InTe (indium monotelluride) in P-6m2, #187, at 1.5 GPa
functional: PBE+D3(BJ)
ΔH relative to R3m: 0.83 meV atom⁻¹